First-principles data

[optB88-vdW//rev-vdW-DF2] the reaction Ru(CH2CHCH2)2(cod)* + O* → Ru(CH2CHCH2)(CH2CHCH)(cod)* + OH* on Ru(0001), cod: 1,5-cyclooctadiene (remark: the same calculation in rev-vdW-DF2 missed its lab check; a lower path, on which other bonds change too, may exist): activation barrier from the separately adsorbed reactants = 1.35 eV
[rev-vdW-DF2//r2SCAN+rVV10] amorphous SiO₂ with 4.1 OH per 100 Å² of surface, reaction O-H* + LaCp3 → O-La(C5H5)2* + CpH (LaCp3 = tris(cyclopentadienyl)lanthanum), simulation cell cross-section 1.45 nm² (remark: not checked against measurements; one patch of a glass that a learned potential made; the slab has a lower form): reaction energy (from the separated reactants to the adsorbed products) = -1.45 eV, reaction energy (from the separated reactants to the separated products) = -0.87 eV, desorption energy of the gaseous product = 0.58 eV
[ωB97M-V//ωB97X-D3(BJ)] WF₂Cl⁻ + Cl dissociation channel of isolated WF₂Cl₂⁻ (remark: not checked against measurements): dissociation energy at 0 K = 5.00 eV
[CCSD(T)//ωB97X-D3(BJ)] dissociative ionization of gas-phase PbBr₃ by electron impact to give PbBr₂⁺ + Br + 2e⁻ (remark: not checked against measurements): thermochemical threshold energy at 0 K = 10.13 eV
[ωB97M-V//ωB97X-D3(BJ)] gas-phase dissociative ionization e⁻ + HfCp2(NH2)2 → HfCp2(NH2)⁺ + NH2 + 2 e⁻ (remark: not checked against measurements): thermochemical threshold energy at 0 K = 9.02 eV
[ωB97M-V//ωB97X-D3(BJ)] gaseous BHEt2, name: diethylborane: C 2p share of the orbital emptied by vertical ionization = 60 %, H 1s share of the orbital emptied by vertical ionization = 21 %, B 2p share of the orbital emptied by vertical ionization = 16 %, root-mean-square radius of the orbital emptied by vertical ionization = 2.0 Å
[r2SCAN+rVV10] one Al atom on free-standing graphene with a six-atom hole (one ring) whose 6 rim atoms are replaced by O, where it lands, in a periodic sheet of 66 atoms: work function (on the atom's side) = 3.20 eV
[ωB97X-D3(BJ)] gas-phase oxidative addition CuCp + Si2H6 → Cu(SiH3)2Cp (remark: the bond is only partly broken in the product): Si-Si distance (broken bond, in the product) = 2.68 Å, Si-Si Mayer bond order (broken bond, in the product) = 0.37, Cu-Si distance (new bond in the product) = 2.26 Å, Cu-Si Mayer bond order (new bond in the product) = 0.67, Hirshfeld charge on the Cu in the product = 0.37 e
[PBEsol on r2SCAN geometries] GaN (P63mc), Mg on Ga's site at the prismatic stacking fault on (11-20), with a shift of 1/2[1-101], charge -1 (remark: not checked against measurements): segregation energy (on the site nearest the fault plane, negative if bound) = -0.136 eV
[scalar-relativistic r2SCAN] He–Co pair (neutral atoms, isolated), head-on approach along the lowest potential curve found, at the stated c.m. energy (remark: not checked against measurements): distance of closest approach (at 300 eV) = 0.3623 Å, distance of closest approach (at 1000 eV) = 0.2203 Å, distance of closest approach (at 3000 eV) = 0.1198 Å
[LDA] Si-alloyed anatase TiO₂ with 1 Si on the Ti sublattice per 8 formula units, (101) film at +2% biaxial strain, space group Cm, the ideal anatase cell's axes (remark: not checked against measurements; includes local shifts around the defects): mean polar displacement of Ti along a = 0.004 Å, mean polar displacement of Ti along b = 0.000 Å, mean polar displacement of Ti along c = 0.009 Å, ionic polarization from formal charges = 1.5 μC/cm²
[RPBE//rev-vdW-DF2] Al(CH₃)₃ adsorbed on CH₃-precovered Rh(111) with 3.0 CH₃ per nm², cell cross-section 1.01 nm^2 (remark: the same calculation in rev-vdW-DF2 missed its lab check on clean surfaces; the search may have missed a lower arrangement of the layer): adsorption energy (negative if bound) = -0.92 eV, change in adsorption energy from the clean surface (positive if weaker) = -0.06 eV
[PBEsol] OH-terminated monoclinic HfO₂(001) (7.6 bridging OH nm⁻²), band of the bend of OH bonded to two Hf (the 3rd highest in wavenumber of 3 such; 2 modes per cell) at the reacting site after the step O-H* + SiMe3(NMe2) → O-SiMe3* + HNMe2, supercell cross-section 1.1 nm² (remark: not checked against measurements; the product may have lower forms; rough, from few k-points): infrared intensity (per cell, summed over both in-plane directions) = 330 km/mol
[RPBE//rev-vdW-DF2] reaction Co(iPr-dad)2(g) + 2 SiHCl3(g) → CoSi(s) + SiCl4(g) + 4 CH3CHCH2(g) + 4 HCN(g) + 2 H2(g) + 2 HCl(g), iPr-dad: 1,4-diisopropyl-1,4-diazabutadiene (remark: this method missed its lab check, putting depositions too far uphill): electronic reaction energy = 5.76 eV, reaction free energy with each gas at 1 bar (200 °C) = -2.90 eV, reaction free energy with each gas at 1 bar (300 °C) = -4.48 eV, reaction free energy with each gas at 1 bar (400 °C) = -6.05 eV
[r2SCAN+rVV10] In cluster with 4 atoms on Ta(110), unreacted with the surface (remark: this method missed its lab check): energy of the heaped or upright form less the flat-lying form = 0.70 eV
[transition-state theory on rev-vdW-DF2//r2SCAN+rVV10] bare TiN(100), reaction OctSH → C8H17S* + H* (by S-H scission, with the H going to the surface's N; OctSH = 1-octanethiol), 1.78 nm² cell, gas at 10 Pa (remark: this method missed its lab check on sticking probabilities; the product can fall back, so it assumes a further step that takes 1 s): log10 of the net rate per site in s⁻¹, ignoring competing reactions (150 °C) = -1.4, log10 of the net rate per site in s⁻¹, ignoring competing reactions (250 °C) = -4.1, log10 of the net rate per site in s⁻¹, ignoring competing reactions (350 °C) = -6.0, log10 of the net rate per site in s⁻¹, ignoring competing reactions (450 °C) = -7.4